Relaxed structures from a DFT study of an adlayer of MeCp on Al-terminated D023-ZrAl3(110)

They can include metastable forms and reference structures, such as a clean host or a free molecule. Learned potentials proposed many of the starting structures, and made any amorphous part.

A slab (Al110C66H77Zr30), relaxed in rev-vdW-DF2 with the first 80 atoms held:
283
Lattice="16.5987 0 0 -7.5872 14.7631 0 0 0 27.5" pbc="T T F"
Al 8.299 0 6
Al 15.389 0.738 6
Al 5.881 1.476 6
Al 12.971 2.215 6
Al 3.462 2.953 6
Al 10.552 3.691 6
Al 1.044 4.429 6
Al 8.134 5.167 6
Al -1.375 5.905 6
Al 5.715 6.643 6
Al -3.794 7.382 6
Al 3.296 8.12 6
Al 10.386 8.858 6
Al 0.878 9.596 6
Al 7.968 10.334 6
Al -1.541 11.072 6
Al 5.549 11.81 6
Al -3.959 12.549 6
Al 3.131 13.287 6
Al -6.378 14.025 6
Al 3.546 0.37 7.417
Zr 10.692 1.2 7.417
Zr 1.07 1.753 7.417
Al 8.216 2.583 7.417
Al -1.292 3.323 7.417
Zr 5.854 4.153 7.417
Zr 12.831 4.705 7.417
Al 3.379 5.535 7.417
Al 10.47 6.275 7.417
Zr 1.017 7.105 7.417
Zr 7.994 7.658 7.417
Al -1.458 8.488 7.417
Al 5.633 9.228 7.417
Zr -3.82 10.058 7.417
Zr 3.157 10.611 7.417
Al 10.303 11.441 7.417
Al 0.796 12.181 7.417
Zr 7.942 13.011 7.417
Zr -1.68 13.563 7.417
Al 5.466 14.393 7.417
Al 8.299 0 8.834
Al 15.389 0.738 8.834
Al 5.881 1.476 8.834
Al 12.971 2.215 8.834
Al 3.462 2.953 8.834
Al 10.552 3.691 8.834
Al 1.044 4.429 8.834
Al 8.134 5.167 8.834
Al -1.375 5.905 8.834
Al 5.715 6.643 8.834
Al -3.794 7.382 8.834
Al 3.296 8.12 8.834
Al 10.386 8.858 8.834
Al 0.878 9.596 8.834
Al 7.968 10.334 8.834
Al -1.541 11.072 8.834
Al 5.549 11.81 8.834
Al -3.959 12.549 8.834
Al 3.131 13.287 8.834
Al -6.378 14.025 8.834
Zr 3.488 0.276 10.25
Al 10.634 1.106 10.25
Al 1.127 1.846 10.25
Zr 8.273 2.676 10.25
Zr -1.349 3.229 10.25
Al 5.797 4.059 10.25
Al 12.889 4.799 10.25
Zr 3.436 5.629 10.25
Zr 10.413 6.182 10.25
Al 0.96 7.012 10.25
Al 8.051 7.752 10.25
Zr -1.401 8.582 10.25
Zr 5.576 9.134 10.25
Al -3.877 9.964 10.25
Al 3.214 10.704 10.25
Zr 10.36 11.534 10.25
Zr 0.738 12.087 10.25
Al 7.885 12.917 10.25
Al -1.623 13.657 10.25
Zr 5.523 14.487 10.25
Al 5.879 1.47 11.605
Al 3.453 2.957 11.58
Al 1.027 4.425 11.554
Al -1.374 5.885 11.612
Al -3.789 7.372 11.6
Al 10.393 8.856 11.599
Al 7.968 10.33 11.578
Al 5.552 11.814 11.613
Al 3.116 13.291 11.595
Al 0.71 14.754 11.58
Al 15.384 0.739 11.709
Al 12.97 2.179 11.746
Al 10.532 3.675 11.69
Al 8.15 5.156 11.695
Al 5.714 6.653 11.683
Al 3.304 8.096 11.688
Al 0.857 9.583 11.684
Al -1.53 11.061 11.679
Al -3.989 12.557 11.732
Al -6.381 14.044 11.68
Zr 5.854 4.162 12.984
Zr 12.793 4.693 13.018
Zr 8.005 7.668 12.994
Zr -3.798 10.041 12.985
Zr 3.158 10.594 12.97
Zr -1.683 13.55 13.004
Zr 10.647 1.192 13.124
Zr 1.066 1.774 13.117
Zr 1.024 7.086 13.118
Zr 7.969 13.004 13.121
Al 10.407 6.216 13.318
Al -1.43 8.532 13.334
Al 5.621 9.177 13.262
Al 0.742 12.108 13.279
Al 3.528 0.279 13.352
Al 8.227 2.68 13.368
Al -1.365 3.263 13.37
Al 3.491 5.664 13.395
Al 10.404 11.455 13.416
Al 5.45 14.422 13.393
Al 1.116 4.441 14.202
Al 0.578 14.748 14.242
Al 5.843 1.454 14.344
Al 3.497 2.959 14.282
Al -1.534 5.873 14.3
Al 12.743 7.338 14.335
Al 10.378 8.8 14.34
Al 8.015 10.243 14.267
Al 5.434 11.708 14.33
Al 3.075 13.127 14.294
Al 0.964 9.617 14.533
Al -1.559 11.02 14.517
Al -6.333 13.944 14.471
Al 15.31 0.699 14.561
Al 10.566 3.755 14.562
Al 8.058 5.203 14.583
Al 5.778 6.676 14.556
Al 3.359 8.199 14.584
Al 13.024 2.244 14.743
Al -3.873 12.433 14.768
H 1.158 7.08 15.349
H 10.494 1.182 15.416
H 8.132 12.81 15.484
H 0.65 2.516 15.715
C 0.577 6.164 15.694
C 9.935 0.288 15.802
C 7.546 11.962 15.909
C 0.419 1.499 16.043
H 4.386 4.23 16.079
H 5.839 8.95 16.067
H 2.478 0.696 16.204
H 6.565 2.877 16.212
H -3.108 8.59 16.231
H 11.311 9.953 16.193
C 1.413 0.498 16.312
C 4.339 3.156 16.313
C -0.76 6.33 16.259
H -1.241 7.311 16.257
C 6.162 12.124 16.331
H 5.743 13.134 16.317
H 8.051 1.294 16.442
C -4.069 8.105 16.446
C 11.284 8.883 16.437
H -0.664 11.994 16.439
H 4.096 13.808 16.374
C 3.011 13.882 16.359
C 8.677 0.404 16.475
H 11.642 2.348 16.467
C 5.603 2.41 16.453
H 2.295 4.955 16.45
C 1.22 5.135 16.475
H 8.868 6.271 16.54
C 5.217 8.164 16.485
C -0.604 10.902 16.5
H 1.633 10.87 16.474
H 11.042 4.945 16.604
C 8.815 5.175 16.622
C 0.725 10.276 16.599
H -4.41 13.781 16.613
C 10.083 4.43 16.722
C 3.791 8.278 16.733
H 9.18 10.682 16.716
C 8.123 10.947 16.717
C 15.826 1.131 16.762
C 12.686 2.263 16.828
H 3.32 9.263 16.804
C -3.872 12.85 16.843
H 14.992 1.809 16.95
H -1.838 13.802 16.955
H 13.119 4.463 17.059
H 6.737 6.746 17.219
C 5.688 7.023 17.158
C -6.768 14.315 17.195
C 3.477 2.642 17.322
C -0.856 5.431 17.358
C 10.454 8.325 17.439
C -1.457 10.161 17.367
C 5.977 11.227 17.434
C 2.177 13.364 17.402
C 1.006 14.117 17.432
C 5.428 1.523 17.537
H 2.456 2.962 17.485
C 13.079 3.489 17.542
C 7.923 4.542 17.547
C 0.323 4.714 17.51
C 12.378 7.132 17.468
H -2.519 10.351 17.507
C -2.579 13.179 17.453
C 8.523 14.705 17.499
C 3.474 7.204 17.641
C 0.604 9.236 17.554
H -6.274 13.453 17.631
H 12.416 0.192 17.732
C 9.885 3.421 17.696
H 6.887 4.814 17.715
H 13.129 6.394 17.74
H 9.446 8.656 17.676
C 7.147 10.518 17.674
H -5.524 11.558 17.762
H 6.192 0.863 17.938
C 12.719 1.224 17.869
C 4.609 6.451 17.909
H 1.415 8.602 17.901
H 3.047 11.451 17.924
C -4.533 12.003 17.853
H -1.703 5.343 18.027
C -0.723 9.158 18.015
H 5.066 11.117 18.018
C 4.119 1.638 18.056
H 10.63 2.721 18.069
H 2.496 6.995 18.071
C 11.114 7.254 18.07
H 0.175 13.944 18.116
C 8.567 3.481 18.189
H 6.675 13.873 18.281
H 0.579 2.728 18.372
C 2.562 12.317 18.396
H 4.963 4.374 18.49
H 7.49 8.519 18.456
C 7.719 14.037 18.565
C 0.585 3.791 18.662
C -2.492 12.595 18.686
C 7.35 9.555 18.801
H 8.166 13.067 18.825
C 13.315 3.207 18.868
C 4.702 5.351 18.922
C -3.71 11.849 18.94
H -4.406 14.64 18.909
H -2.288 8.029 18.99
H 1.687 11.95 18.951
H 8.234 1.571 19.149
C 13.094 1.789 19.057
H 1.555 4.002 19.138
H 9.508 6.278 19.143
C -1.22 8.264 19.111
H 3.281 12.731 19.124
C 3.527 0.88 19.203
C 10.593 6.449 19.221
H -0.656 7.322 19.156
C 8.027 2.641 19.305
H 11.081 5.467 19.283
H 6.943 2.774 19.426
H -0.197 3.919 19.421
H 3.739 5.228 19.441
H 8.235 9.825 19.401
H -1.639 12.634 19.368
H 6.474 9.555 19.466
H 7.703 14.664 19.471
H 2.667 1.422 19.624
H 13.689 5.191 19.685
H 5.463 5.588 19.684
H 4.269 0.732 20.003
H 13.196 1.27 20.012
C 13.622 4.14 20
H -1.107 8.765 20.088
H -4.969 10.547 20.104
H 10.775 6.974 20.174
C -3.981 11.028 20.162
H 8.509 2.922 20.256
H -3.228 10.233 20.291
H 14.562 3.878 20.514
H 12.827 4.085 20.764
H -3.953 11.644 21.076

A slab (Al110C66H77Zr30), relaxed in rev-vdW-DF2 with the first 80 atoms held:
283
Lattice="16.5987 0 0 -7.5872 14.7631 0 0 0 27.5" pbc="T T F"
Al 8.299 0 6
Al 15.389 0.738 6
Al 5.881 1.476 6
Al 12.971 2.215 6
Al 3.462 2.953 6
Al 10.552 3.691 6
Al 1.044 4.429 6
Al 8.134 5.167 6
Al -1.375 5.905 6
Al 5.715 6.643 6
Al -3.794 7.382 6
Al 3.296 8.12 6
Al 10.386 8.858 6
Al 0.878 9.596 6
Al 7.968 10.334 6
Al -1.541 11.072 6
Al 5.549 11.81 6
Al -3.959 12.549 6
Al 3.131 13.287 6
Al -6.378 14.025 6
Al 3.546 0.37 7.417
Zr 10.692 1.2 7.417
Zr 1.07 1.753 7.417
Al 8.216 2.583 7.417
Al -1.292 3.323 7.417
Zr 5.854 4.153 7.417
Zr 12.831 4.705 7.417
Al 3.379 5.535 7.417
Al 10.47 6.275 7.417
Zr 1.017 7.105 7.417
Zr 7.994 7.658 7.417
Al -1.458 8.488 7.417
Al 5.633 9.228 7.417
Zr -3.82 10.058 7.417
Zr 3.157 10.611 7.417
Al 10.303 11.441 7.417
Al 0.796 12.181 7.417
Zr 7.942 13.011 7.417
Zr -1.68 13.563 7.417
Al 5.466 14.393 7.417
Al 8.299 0 8.834
Al 15.389 0.738 8.834
Al 5.881 1.476 8.834
Al 12.971 2.215 8.834
Al 3.462 2.953 8.834
Al 10.552 3.691 8.834
Al 1.044 4.429 8.834
Al 8.134 5.167 8.834
Al -1.375 5.905 8.834
Al 5.715 6.643 8.834
Al -3.794 7.382 8.834
Al 3.296 8.12 8.834
Al 10.386 8.858 8.834
Al 0.878 9.596 8.834
Al 7.968 10.334 8.834
Al -1.541 11.072 8.834
Al 5.549 11.81 8.834
Al -3.959 12.549 8.834
Al 3.131 13.287 8.834
Al -6.378 14.025 8.834
Zr 3.488 0.276 10.25
Al 10.634 1.106 10.25
Al 1.127 1.846 10.25
Zr 8.273 2.676 10.25
Zr -1.349 3.229 10.25
Al 5.797 4.059 10.25
Al 12.889 4.799 10.25
Zr 3.436 5.629 10.25
Zr 10.413 6.182 10.25
Al 0.96 7.012 10.25
Al 8.051 7.752 10.25
Zr -1.401 8.582 10.25
Zr 5.576 9.134 10.25
Al -3.877 9.964 10.25
Al 3.214 10.704 10.25
Zr 10.36 11.534 10.25
Zr 0.738 12.087 10.25
Al 7.885 12.917 10.25
Al -1.623 13.657 10.25
Zr 5.523 14.487 10.25
Al 5.882 1.48 11.623
Al 3.454 2.952 11.583
Al 1.026 4.429 11.608
Al -1.371 5.893 11.615
Al 12.806 7.371 11.6
Al 10.388 8.864 11.588
Al 7.964 10.333 11.58
Al 5.561 11.813 11.603
Al 3.13 13.293 11.598
Al 0.715 14.757 11.581
Al 12.972 2.185 11.737
Al 10.537 3.676 11.687
Al 8.143 5.148 11.699
Al 5.704 6.649 11.677
Al 3.3 8.094 11.683
Al 0.86 9.586 11.68
Al -1.528 11.066 11.683
Al -3.977 12.552 11.696
Al -6.38 14.009 11.695
Al 15.365 0.727 11.75
Zr 1.075 1.754 13.024
Zr 5.829 4.163 13.001
Zr 12.81 4.687 13.031
Zr 7.997 7.66 12.982
Zr -3.801 10.04 12.986
Zr 3.157 10.595 12.96
Zr -1.673 13.569 12.996
Zr 10.66 1.199 13.139
Zr 1.01 7.089 13.117
Zr 7.965 12.974 13.133
Al 5.615 9.179 13.237
Al 3.529 0.308 13.322
Al 10.415 6.224 13.303
Al 10.383 11.472 13.342
Al 0.766 12.135 13.256
Al 8.209 2.677 13.383
Al 3.446 5.636 13.392
Al -1.417 8.572 13.37
Al -1.36 3.191 13.469
Al 5.558 14.507 13.462
Al 3.431 2.932 14.279
Al 1.074 4.371 14.301
Al -1.506 5.857 14.314
Al 12.771 7.344 14.338
Al 10.381 8.786 14.309
Al 8.018 10.213 14.264
Al 5.458 11.714 14.3
Al 3.134 13.129 14.271
Al 0.612 14.757 14.257
Al 5.837 1.439 14.408
Al 10.533 3.79 14.542
Al 5.746 6.675 14.528
Al 0.921 9.653 14.535
Al -1.527 11.121 14.545
Al -6.322 14.044 14.523
Al 8.034 5.207 14.57
Al 3.321 8.208 14.568
Al -3.878 12.446 14.551
Al 15.55 0.725 14.849
Al 12.956 2.284 14.785
H 1.066 7.221 15.234
H 10.57 1.259 15.335
H 8.159 12.755 15.497
C 0.52 6.259 15.591
C 10.036 0.317 15.687
C 7.556 11.891 15.875
H 4.808 4.164 16.014
H 5.818 8.909 15.96
H -1.308 7.411 16.163
H -3.09 8.733 16.224
H 11.235 9.945 16.182
H 0.038 12.353 16.234
C 3.214 13.956 16.237
H 4.303 14.011 16.202
C 4.575 3.139 16.313
C -0.762 6.471 16.281
C 6.185 12.057 16.335
H 5.745 13.053 16.345
H 2.362 5.264 16.37
C 5.17 8.147 16.387
C -4.017 8.181 16.427
C 11.282 8.868 16.396
H 2.156 0.15 16.46
C 8.85 0.421 16.489
H 8.182 1.28 16.477
C 5.606 2.11 16.511
H 11.588 2.72 16.451
C 1.285 5.397 16.476
H 8.758 6.335 16.522
H 1.844 10.517 16.537
H -3.264 13.519 16.522
C -5.476 13.819 16.531
H 6.653 2.428 16.578
H 10.96 5.015 16.616
C 8.721 5.239 16.603
C 0.784 10.25 16.584
H 9.175 10.552 16.614
C 8.118 10.808 16.62
C -0.186 11.35 16.592
C -4.237 13.024 16.58
C 9.994 4.513 16.741
C 3.771 8.354 16.718
H 14.71 1.859 16.754
H 3.353 9.362 16.753
C 15.462 1.058 16.91
C 12.581 2.442 16.853
H 0.642 2.442 17.016
C 3.433 2.729 17.028
H 13.477 4.518 17.015
H 2.49 3.261 17.067
H 6.65 6.694 17.131
C 5.615 7.013 17.097
H -1.374 14.115 17.281
C 5.039 1.154 17.429
C 12.479 7.192 17.444
C 10.472 8.236 17.371
C 5.997 11.113 17.388
C -6.392 13.189 17.408
C 2.503 13.465 17.383
C 0.065 1.663 17.511
C 13.199 3.601 17.534
C 7.804 4.581 17.488
C -0.694 5.795 17.525
C -1.18 11.022 17.52
C -4.486 11.97 17.506
C 1.33 14.19 17.503
H 6.75 4.812 17.605
H 9.436 8.487 17.578
C 0.3 9.3 17.552
C 7.146 10.354 17.569
H 9.186 13.516 17.59
C 3.722 1.518 17.694
C 9.782 3.502 17.704
C 0.544 5.169 17.668
H -3.325 6.507 17.73
C 3.452 7.359 17.701
H 11.839 0.526 17.841
H 0.779 8.355 17.801
H -3.801 11.166 17.765
H 3.159 11.463 17.841
H -2.003 11.675 17.793
C 14.992 0.116 17.945
C 12.359 1.472 17.94
C 4.558 6.546 17.937
H 6.511 14.267 17.879
C 11.197 7.216 18.017
H 5.091 10.979 17.972
C -5.783 12.083 18.023
C -1.86 14.748 18.042
H 10.526 2.813 18.098
C -0.894 9.753 18.104
C 8.446 3.536 18.151
H 2.497 7.263 18.215
H 7.576 8.329 18.233
H 3.027 0.953 18.312
H -1.45 5.833 18.303
C 2.95 12.418 18.345
H 0.592 14.012 18.279
H 4.643 4.459 18.568
C 7.29 9.311 18.633
H -2.566 14.132 18.615
H 6.516 0.32 18.731
C 0.253 1.146 18.764
H -2.715 8.82 18.832
C 13.348 3.324 18.874
H 2.068 4.211 18.875
C 1.026 4.543 18.941
H 3.877 12.722 18.86
C 15.804 0.186 19.045
C 4.662 5.48 18.985
H 10.372 10.177 18.953
C 12.816 2.001 19.112
H 9.648 6.149 19.086
C 10.24 11.256 19.128
H 2.178 12.231 19.104
H 8.29 1.664 19.212
H 6.777 2.622 19.175
C 7.873 2.681 19.238
H 0.412 3.675 19.218
H 11.272 5.442 19.247
C 10.719 6.388 19.171
C -1.7 9.08 19.172
H 6.332 9.172 19.156
H 9.173 11.47 19.263
H 8.048 9.59 19.38
H 1.053 1.403 19.462
H -1.211 8.153 19.505
H 5.6 5.582 19.554
H 3.83 5.561 19.697
H 0.961 5.273 19.765
H 13.832 5.253 19.755
C 13.904 4.178 19.973
H 12.794 1.512 20.088
H 10.858 6.937 20.118
H -1.81 9.736 20.051
H -5.849 11.489 20.079
H 8.124 3.102 20.226
H -1.636 3.944 20.177
H 7.251 13.454 20.256
C 8.061 14.196 20.327
H 8.986 13.664 20.608
H 13.353 3.999 20.91
H 15.408 0.112 21.164

A slab (Al110C66H77Zr30), relaxed in rev-vdW-DF2 with the first 80 atoms held:
283
Lattice="16.5987 0 0 -7.5872 14.7631 0 0 0 27.5" pbc="T T F"
Al 8.299 0 6
Al 15.389 0.738 6
Al 5.881 1.476 6
Al 12.971 2.215 6
Al 3.462 2.953 6
Al 10.552 3.691 6
Al 1.044 4.429 6
Al 8.134 5.167 6
Al -1.375 5.905 6
Al 5.715 6.643 6
Al -3.794 7.382 6
Al 3.296 8.12 6
Al 10.386 8.858 6
Al 0.878 9.596 6
Al 7.968 10.334 6
Al -1.541 11.072 6
Al 5.549 11.81 6
Al -3.959 12.549 6
Al 3.131 13.287 6
Al -6.378 14.025 6
Al 3.546 0.37 7.417
Zr 10.692 1.2 7.417
Zr 1.07 1.753 7.417
Al 8.216 2.583 7.417
Al -1.292 3.323 7.417
Zr 5.854 4.153 7.417
Zr 12.831 4.705 7.417
Al 3.379 5.535 7.417
Al 10.47 6.275 7.417
Zr 1.017 7.105 7.417
Zr 7.994 7.658 7.417
Al -1.458 8.488 7.417
Al 5.633 9.228 7.417
Zr -3.82 10.058 7.417
Zr 3.157 10.611 7.417
Al 10.303 11.441 7.417
Al 0.796 12.181 7.417
Zr 7.942 13.011 7.417
Zr -1.68 13.563 7.417
Al 5.466 14.393 7.417
Al 8.299 0 8.834
Al 15.389 0.738 8.834
Al 5.881 1.476 8.834
Al 12.971 2.215 8.834
Al 3.462 2.953 8.834
Al 10.552 3.691 8.834
Al 1.044 4.429 8.834
Al 8.134 5.167 8.834
Al -1.375 5.905 8.834
Al 5.715 6.643 8.834
Al -3.794 7.382 8.834
Al 3.296 8.12 8.834
Al 10.386 8.858 8.834
Al 0.878 9.596 8.834
Al 7.968 10.334 8.834
Al -1.541 11.072 8.834
Al 5.549 11.81 8.834
Al -3.959 12.549 8.834
Al 3.131 13.287 8.834
Al -6.378 14.025 8.834
Zr 3.488 0.276 10.25
Al 10.634 1.106 10.25
Al 1.127 1.846 10.25
Zr 8.273 2.676 10.25
Zr -1.349 3.229 10.25
Al 5.797 4.059 10.25
Al 12.889 4.799 10.25
Zr 3.436 5.629 10.25
Zr 10.413 6.182 10.25
Al 0.96 7.012 10.25
Al 8.051 7.752 10.25
Zr -1.401 8.582 10.25
Zr 5.576 9.134 10.25
Al -3.877 9.964 10.25
Al 3.214 10.704 10.25
Zr 10.36 11.534 10.25
Zr 0.738 12.087 10.25
Al 7.885 12.917 10.25
Al -1.623 13.657 10.25
Zr 5.523 14.487 10.25
Al 8.29 0.003 11.615
Al 5.864 1.473 11.601
Al 3.472 2.945 11.591
Al 1.042 4.424 11.582
Al -1.387 5.905 11.589
Al 12.797 7.377 11.574
Al 10.398 8.833 11.629
Al 7.978 10.317 11.588
Al 5.557 11.807 11.624
Al 3.132 13.282 11.582
Al -6.389 14.022 11.64
Al 15.362 0.746 11.705
Al 12.982 2.222 11.698
Al 10.561 3.706 11.7
Al 8.134 5.138 11.73
Al 5.694 6.629 11.692
Al 3.311 8.113 11.693
Al 0.867 9.611 11.695
Al -1.538 11.058 11.702
Al -3.991 12.544 11.732
Zr 10.705 1.202 12.998
Zr 1.077 1.753 12.974
Zr 1.019 7.111 12.984
Zr 7.961 7.644 13.028
Zr 3.167 10.625 12.993
Zr 7.952 13 12.995
Zr -1.678 13.565 13.006
Zr 5.827 4.132 13.126
Zr 12.845 4.71 13.117
Zr -3.807 10.031 13.145
Al 3.5 0.298 13.328
Al 8.222 2.602 13.348
Al 3.392 5.614 13.339
Al 5.564 9.169 13.338
Al 0.778 12.14 13.263
Al -1.342 3.209 13.365
Al 10.414 6.204 13.361
Al -1.346 8.6 13.394
Al 10.349 11.494 13.367
Al 5.505 14.384 13.394
Al -3.735 7.351 14.241
Al 5.879 1.365 14.309
Al 3.322 2.925 14.27
Al 0.99 4.396 14.3
Al -1.323 5.908 14.306
Al 10.215 8.843 14.33
Al 7.905 10.319 14.3
Al 3.121 13.243 14.314
Al 5.496 11.749 14.425
Al -6.43 14.022 14.377
Al 0.698 14.703 14.377
Al 10.481 3.549 14.528
Al 15.418 0.659 14.647
Al 12.886 2.075 14.585
Al 5.722 6.692 14.573
Al 3.222 8.129 14.575
Al 0.975 9.619 14.566
Al -1.504 11.152 14.576
Al 8.19 5.189 14.705
Al -3.911 12.61 14.68
H 5.834 4.137 15.287
H -3.613 9.966 15.369
H 13.07 4.949 15.583
C 5.269 3.21 15.658
C -4.22 9.057 15.698
C 12.466 4.138 16.032
H 1.288 11.671 16.145
H 8.36 12.047 16.14
H 9.161 1.251 16.169
H 3.448 4.375 16.218
H 1.708 5.758 16.158
H -0.488 7.115 16.215
H 10.611 10.28 16.24
H 3.732 14.619 16.19
C 3.967 3.417 16.298
C 11.048 9.28 16.268
C 9.105 0.178 16.41
H 7.034 2.069 16.42
C 0.755 5.275 16.404
C -0.512 6.027 16.376
H -4.789 14.168 16.395
H -0.908 2.271 16.452
C 5.963 2.254 16.5
C 11.12 4.291 16.511
H 10.553 5.224 16.471
H 6.854 5.331 16.46
H -2.547 7.795 16.487
C -3.611 8.033 16.514
C 0.591 10.912 16.495
C 7.55 11.405 16.494
C 6.148 11.842 16.511
H 5.939 12.922 16.48
C 2.779 14.191 16.52
C 15.926 1.208 16.591
H 1.572 1.495 16.596
H 6.184 7.86 16.631
C 3.953 8.011 16.636
H 3.974 9.108 16.558
C -0.851 11.118 16.613
C 13.022 2.973 16.676
C 5.245 7.304 16.722
H -1.235 12.142 16.697
C -4.351 13.188 16.651
H 14.091 2.81 16.768
C 7.905 5.265 16.796
H 8.399 7.475 16.823
C 0.71 0.96 16.993
H -2.283 13.935 17.119
H 10.351 12.08 17.228
C 0.933 9.833 17.321
H 14.042 0.279 17.434
C 10.895 3.239 17.448
C 0.616 4.279 17.392
C -1.336 5.424 17.372
C 8.376 6.533 17.372
C 10.937 8.442 17.408
C 7.676 10.35 17.41
C -5.202 12.295 17.448
C -3.116 13.308 17.431
C 15.125 0.358 17.469
C 3.946 2.638 17.486
H 1.953 9.512 17.509
C -1.31 10.124 17.545
C 5.507 11.006 17.491
C 0.685 14.454 17.464
C 5.16 1.976 17.648
C 12.041 2.465 17.591
H 1.365 3.533 17.645
H -2.349 5.729 17.613
C 3.085 7.349 17.558
C 12.087 7.677 17.566
H 8.598 9.813 17.629
C 2.639 13.315 17.61
H 7.258 0.025 17.658
C 5.081 6.293 17.708
H 2.037 7.578 17.724
H 4.454 11.05 17.766
H 7.695 3.271 17.876
C 8.007 4.309 17.909
H -2.339 10.029 17.889
C 0.712 0.037 18.016
H 9.976 3.092 18.004
C -0.664 4.36 17.984
C -0.24 9.342 17.973
C 6.421 10.109 18.036
H 3.407 12.639 17.981
H 5.852 5.619 18.081
H 10.103 8.439 18.101
H 12.192 0.387 18.23
H 3.145 2.628 18.224
C 3.77 6.316 18.208
C 1.352 13.46 18.186
C 8.368 14.394 18.297
H 12.25 5.694 18.442
C -3.217 12.519 18.547
H -5.996 14.42 18.536
C 12.178 1.407 18.641
C -4.518 11.881 18.564
C 8.757 6.317 18.672
C 12.332 6.757 18.723
H -0.017 7.283 18.662
H 5.521 0.235 18.926
C 5.578 1.332 18.937
H -1.07 2.442 18.914
C 8.517 4.935 19.018
C -0.279 8.286 19.035
H 0.186 11.847 19.041
C -1.167 3.521 19.118
H 6.753 8.236 19.075
H 13.103 1.536 19.223
H 6.607 1.618 19.206
H 2.215 5.148 19.158
H -3.268 6.912 19.16
H 5.104 8.885 19.23
C 6.167 9.16 19.167
H 8.483 12.423 19.172
H 11.32 1.457 19.326
H 14.375 3.739 19.332
C 3.247 5.485 19.339
H -2.443 12.364 19.301
H 6.886 13.191 19.3
C 7.968 13.385 19.326
H 9.164 7.054 19.366
C 0.814 12.696 19.356
H 3.88 4.604 19.512
H 11.588 6.937 19.511
H -1.284 8.219 19.477
H 10.533 10.709 19.5
C -5.007 10.969 19.645
H 4.914 1.672 19.746
H -4.434 10.026 19.676
H 0.428 8.525 19.847
H -0.591 3.727 20.035
H 1.631 12.29 19.971
H 0.195 13.343 19.998
H 6.444 9.633 20.126
C 8.841 4.309 20.336
H 3.235 6.074 20.271
H 8.232 13.73 20.34
H 8.46 3.278 20.396
H 9.933 4.27 20.501
H -4.906 11.439 20.637
H 8.413 4.878 21.176
